Within PBEsol, wurtzite GaN alloyed with Ca and Nb at 8.33% and 4.17% of the cation sites, respectively (σ = 0, Ga42Ca4Nb2N48 SQS (one configuration), lowest path found for P reversal of 48 f.u., no constraint on the path) (remark: not checked against measurements) is found to have a switching barrier of 91.1 meV per formula unit. a single Pt atom adsorbed at the B step edge (triangular microfacet) of Pd(111) was studied in transition-state theory on RPBE with PBEsol's prefactor (remark: the same calculation in r2SCAN+rVV10 missed its lab check on barriers; the adatom is metastable, as it's lower once it enters or rearranges the surface; the slab's magnetism may be an artefact; only a scale, as the barrier is under 3 kT), where its rate per path of hopping on the terrace (400 °C) equals 1.4e+11 s⁻¹. An ordered monolayer of the sulfonic acid C18H38O3S (R-SO3H → RSO3* + ½ H2, R = octadecyl) on bare W(110) (4.04 molecules per nm², 2 per cell) was studied in optB88-vdW on rev-vdW-DF2 geometries (remark: not checked against measurements; noisy by about 0.05 eV), where its work function of the uncoated surface equals 5.08 eV. Within r2SCAN+rVV10, the reaction Si2H6(g) → SiH3* + SiH3* (dissociative adsorption; SiH3 goes to the Si atom and SiH3 to the C atom) at two bonded surface atoms (bare Si and bare C) on otherwise hydrogen-covered (11-20) face of 4H-SiC (slab area 1.07 nm² per cell) is found to have a length of the new Si-Si bond in the product of 2.42 Å and a length of the new Si-C bond in the product of 1.91 Å. An N atom (in C4H11N2Sb; bonded to 2 C and Sb) of the adsorbed product of the step O-Sb(NMe2)2* + H → O-Sb(NMe2)(NMeCH2)* + H2 (earlier: Sb(NMe2)3 binds at O-H and loses NMe2 as HNMe2) on low-cristobalite SiO2 (101) facet terminated by single silanols at 4.9/nm² (at a coverage of 0.61/nm²) was studied in r2SCAN ΔSCF on r2SCAN+rVV10 geometries (remark: its lab check passed, but had no case like this; the product may have lower forms; less sure, as electrons probably drifted into a level that the hole pulls down), where its core-level N 1s binding energy (from the vacuum level of the adsorbate-free surface, calibrated to one measured line) equals 404.54 eV. sphalerite-structure Al0.67Sc0.33N:(Mg,Si) with 8.33 at.% Mg and 8.33 at.% Si relative to all cations (σ = 0, single SQS configuration, Al24Sc16Si4Mg4N48) was studied in r2SCAN+rVV10, where its mean Bader charge of Al equals 2.48 e, its mean Bader charge of Sc equals 1.86 e, its mean Bader charge of Mg equals 1.69 e, its mean Bader charge of Si equals 3.12 e and its mean Bader charge of N equals -2.26 e. Within ωB97M-V/SMD//B3LYP-D4, the first intermediate in the aqueous cleavage of the Ga-O bond of Ga(OH)2(H2O)-OIn(OH)2(H2O) (a cluster model of an oxide of In, Ga, Zn or Sn, such as IGZO or ITO) by HF2⁻ (3 further explicit waters, etchant at 1 mol/L, a path on which the metal first binds the new group; at this point: with the bond whole and a new group other than water on the metal) is found to have a Ga-F Wiberg bond order (new bond) of 0.41. A lithium substitutional on aluminum in cubic ordered AlSb0.125As0.875 (F-43m, No. 216) (ordered alloy, 16e site, CN = 4 (As), mean bond 2.48 Å, Li at -1.02 eV and Al at -0.54 eV relative to their elemental phases, under the growth that favours the defect most) was studied in r2SCAN with HSE06 band edges (remark: not checked against measurements), where its formation energy with Fermi level at valence band top (charge -2) equals 3.46 eV and its formation energy with Fermi level in mid gap equals 1.81 eV. Within r2SCAN molecular dynamics, the recoil ejection of AlCl(OH2) from the surface of reconstructed OH-terminated amorphous Al2O3 after addition of HCl at 3.6 per nm² (10.38 eV of recoil energy imparted along the outward normal to the entire AlCl(OH2) moiety, attached via 3 Al–O bonds with its Al lying 1.47 Å beneath the topmost atom, 1.11 nm² simulation cell, 0 K, single run) (remark: may be off, as the trajectory didn't conserve energy well; a learned potential made the glass) is found to have a gain in potential energy (at 141.47 fs) of 6.26 eV, a gain in potential energy (at 189.79 fs) of 6.82 eV and a gain in potential energy (at 247.18 fs) of 6.72 eV. An O atom (bonded to 2 Ga and 1 Zn; to 2 Ga and 2 Zn without the defect; 3.78 Å from the defect) at an O vacancy (charge +2; the missing O was bonded to 2 Ga and 1 Zn; nearest metals Ga at 1.6 Å, Ga at 2.0 Å, Zn at 2.0 Å, Zn at 3.0 Å and Zn at 3.4 Å) in amorphous ternary oxide containing gallium and zinc in a mole ratio of 1 to 1 was studied in r2SCAN (remark: such values missed their lab check; a learned potential made the glass; includes a lasting rearrangement of the glass), where its quadrupole coupling C_Q of ¹⁷O equals 4.76 MHz and its field-gradient asymmetry η equals 0.59. An O atom (bonded to 2 In and 1 Zn at 1.96 to 2.18 Å) in amorphous ternary oxide containing indium and zinc in a mole ratio of 2 to 1 (non-defective cell, melt-quench realization 8) was studied in r2SCAN (remark: such values missed their lab check; a learned potential made the glass), where its quadrupole coupling C_Q of ¹⁷O equals -4.72 MHz and its field-gradient asymmetry η equals 0.89. Substitutional tellurium neighboring substitutional tellurium in diamond cubic silicon (Fd-3m, No. 227) (total magnetic moment 0 μB for q = +2 and 1 μB for q = +1) was studied in HSE06 + one-dimensional multiphonon theory (remark: it has rearranged away from the named sites; from an extrapolated curve; other routes probably dominate; such values missed their lab check badly, and real capture can be far faster), where its direct multiphonon capture cross-section at 300 K (electron capture at charge +2) equals 3.8e-20 cm², its direct multiphonon capture cross-section at 150 K (electron capture at charge +2) equals 2.2e-22 cm², its direct multiphonon capture cross-section at 450 K (electron capture at charge +2) equals 1e-18 cm², its direct multiphonon capture coefficient at 300 K (electron capture at charge +2) equals 7.8e-13 cm³/s and its activation energy of the capture cross-section near 300 K (electron capture at charge +2) equals 0.21 eV. Within HSE06, Ta on Ga's site in zinc-blende GaP (F-43m) (in its lowest form at each charge) (remark: the spin is unsure; not checked against measurements) is found to have a transition level above valence band (0/-1) of 2.19 eV, a pressure coefficient of the transition level's height above the valence band (0/-1) of -8 meV/GPa and a pressure coefficient of the transition level's depth below the conduction band (0/-1) of -12 meV/GPa. Within harmonic transition-state theory on r2SCAN+rVV10//rev-vdW-DF2, F transfer from adsorbed CH3F to the Si/Ti-terminated C54-TiSi2(131) surface (unit cell with a < b < c) to give CH3* and F* (remark: the same calculation in rev-vdW-DF2 missed its lab check on barriers; a structure isn't fully relaxed) is found to have a log10 of the forward rate constant in s⁻¹ (200 °C) of 9.2, a log10 of the forward rate constant in s⁻¹ (300 °C) of 10.1, a log10 of the forward rate constant in s⁻¹ (400 °C) of 10.7, a log10 of the backward rate constant in s⁻¹ (300 °C, per site at unit coverages) of -9.5 and a log10 of the reaction probability per collision from the gas (300 °C) of 0.0. A carbon substitutional on oxygen in β-gallium(III) oxide (charge -1, spin 1/2, on the O site with 3 Ga at a mean 1.87 Å, about Cs symmetry, nucleus: Ga with 4 O at 1.84 to 1.85 Å, 3.36 Å from the atom with the most spin, mean of 2 alike) was studied in PBEsol on HSE06 geometries, where its net spin on the atom (in its Voronoi cell) equals 0.001 electrons. Within LAK on r2SCAN geometries, an O atom (bonded to 1 In, 1 Ga and 1 Zn; 2.40 Å from the defect) at interstitial H (charge +1; as a hydroxyl; nearest metals In at 2.6 Å, Zn at 2.7 Å, In at 2.8 Å, Zn at 2.9 Å and In at 3.0 Å) in amorphous InGaZnO_x (In/Ga/Zn molar ratio 1/2/1) (remark: such values missed their lab check; a learned potential made the glass; the sign means little, as η is near 1) is found to have a quadrupole coupling C_Q of ¹⁷O of -3.37 MHz. A Ga atom (bonded to 4 O at 1.82 to 1.90 Å; 3.8 Å from the defect's centre; 2.8 Å into the amorphous InGaZnO4 from the interface) at interstitial O (charge 0; 6.2 Å into the amorphous InGaZnO4 from the interface) in a stack of a-SiO2/a-InGaZnO4 stack was studied in HSE06 (remark: one small model of the interface; includes a wider rearrangement of the stack; atoms move off their sites), where its intrinsic-atomic-orbital (IAO) charge of Ga (ground state) equals 1.02 e. a regular O atom near the interface of SiO2 on the polar faces of 4H-SiC (2.5 Å into the amorphous SiO2 from interface 2, the C face, (000-1), of 4H-SiC against SiO2, total charge +1, reaction: H in a bond of the channel → H on the interface's O) was studied in HISS (remark: one path at one site in one model; the bonds that change differ from those named; may include a change elsewhere in the stack; not checked against measurements), where its forward barrier equals 1.96 eV, its reverse barrier equals 2.04 eV and its reaction energy (final less initial state) equals -0.08 eV. The lithium interstitial neighboring a scandium substitutional on hafnium in monoclinic hafnia (P21/c, No. 14) (charge +1, spin 1/2, about C1 symmetry, nucleus: O with 1 Li at 2.14 Å, 1 Sc at 2.19 Å and 2 Hf at 2.21 to 2.27 Å, with the most spin) was studied in HSE06, where its isotropic ¹⁷O hyperfine coupling a equals -45.8 MHz, its axial ¹⁷O hyperfine coupling b (A∥ = a + 2b) equals -120 MHz, its quadrupole coupling eQVzz/h of ¹⁷O equals -14.0 MHz, its field-gradient asymmetry η equals 0.09, its net spin on the atom (in its Voronoi cell) equals 0.802 electrons and its net s spin on the atom (in its PAW sphere) equals 0.011 electrons. The band of the symmetric N-H stretch of weakly hydrogen-bonded NH2 bonded to Si (2 modes per cell) at the reacting site after the step N-H* + HfBr4 → N-HfBr3* + HBr on (0001) face of beta-Si3N4 carrying 6.0 NH2 sites and 6.0 NH sites per nm² (supercell cross-section 1.5 nm²) was studied in r2SCAN+rVV10 (remark: such values missed their lab check in r2SCAN+rVV10; the product may have lower forms), where its harmonic wavenumber (intensity-weighted mean) equals 3473 cm-1 and its harmonic wavenumber with D in place of H equals 2517 cm-1. An O atom (neighbours In at 2.00 Å (which has 6 O), In at 2.10 Å (6 O), In at 2.10 Å (5 O); 3.4 Å from the defect) at an O vacancy (charge 0; the missing O was bonded to 2 In and 2 Zn; nearest metals Zn at 1.6 Å, In at 1.7 Å, In at 2.4 Å, Zn at 2.4 Å and Zn at 3.7 Å) in amorphous InGaZnO_x (In/Ga/Zn molar ratio 2/1/3) (1 eV smearing, energy calibration from the experimental ZnO peak position) was studied in r2SCAN with a full core hole (remark: not checked against measurements; a learned potential made the glass), where its peak cross-section of the O K-edge absorption (1st of 2 peaks) equals 1.00 Mb and its peak cross-section of the O K-edge absorption (2nd of 2 peaks) equals 0.79 Mb. Within r2SCAN, diffusion of interstitial tungsten in hexagonal niobium diboride (P6/mmm, No. 191) is found to have a magnetic moment of W (in the lowest state) of 0 μB, a relaxation volume (in the lowest state) of 27.9 Å³ and a shortest W-B distance (in the lowest state) of 2.03 Å. Within transition-state theory on rev-vdW-DF2//r2SCAN+rVV10, the reaction O-H* + O-SnCl3* → (O)2SnCl2* + HCl (later ligand exchange; following O-H* + SnCl4 → O-SnCl3* + HCl; the grafted Sn is bonded to one O and one OH of the surface) on hydroxylated rutile SnO2(110) with 4.7 terminal OH and 4.7 bridging OH per nm² (periodic surface cell, 1.29 nm²) (remark: r2SCAN+rVV10 missed its lab check on barriers; sensitive to the slab's thickness; the products lie above the transition state) is found to have a log10 of the rate constant of crossing the barrier in s⁻¹ (100 °C) of 2.3, a log10 of the rate constant of crossing the barrier in s⁻¹ (200 °C) of 4.5, a log10 of the rate constant of crossing the barrier in s⁻¹ (300 °C) of 5.9 and a log10 of the rate constant of crossing the barrier in s⁻¹ (400 °C) of 6.9. The etch step (*Ge)GeBr3 → *GeBr + GeBr2(g) (GeBr2 leaving; once the site has reacted with 2 HBr) on hydrogen-passivated Ge(100)-2×1 surface with one hydrogen atom on each dimer atom (supercell cross-section 1.28 nm²) was studied in rev-vdW-DF2//r2SCAN+rVV10 (remark: r2SCAN+rVV10 missed its lab check on desorption; may include the relief of strain in an etched pit), where its reaction energy (to the separated products) equals 0.88 eV.